Computed values

When the (10-10) surface of PdNi (#164) (d_slab = 9.2 Å) is calculated with GGA-PBEsol, the average nearest-neighbor distance ⟨d_NN⟩ is 2.457 Å, the distance between the top and bottom atomic planes of the slab is 7.711 Å and the shortest nearest-neighbor distance is 2.370 Å.
When the (0 1 0) surface of AgTlSe (#62) (d_slab = 9.4 Å) is calculated with GGA-PBE, the average nearest-neighbor distance ⟨d_NN⟩ is 2.776 Å, the distance between the top and bottom atomic planes of the slab is 7.621 Å and the shortest nearest-neighbor distance is 2.511 Å.